crystal  space group  method  remark  electron effective mass [electron masses]
monoclinic Cd1 Li2 S3 Se1 Sn1  Cm, #8  r²SCAN  -  0.25
MgAgGaTe3  Cm  r²SCAN  -  0.13
trigonal Mg1 O6 Se1 Sn1  P312, #149  GGA-PBEsol  -  0.33
SrPbZn2O2S2  P3m1  r²SCAN+rVV10  -  0.30
tetragonal Mg1 S2 Se1 Zn2  I-4m2, #119  GLLB-SC  -  0.21
tetragonal Cd1 S5 Sr4  I4/mmm, #139  r²SCAN  -  0.37
BaCu2SiSe2Te2  C2  HSE12s  -  0.46
monoclinic Co3 Cs2 K1 Se6  C2/m, #12  r²SCAN  doubtful  0.43